Computed values

Compound & Symmetry & Theory & Theoretical bandgap [eV] \\
\hline
carbon bisulfide (CS$_2$) & Cmce, no. 64 & HSE06+D3 & 4.25 \\
GeAlGaO$_4$ & Cc, no. 9 & HSE & 5.07 \\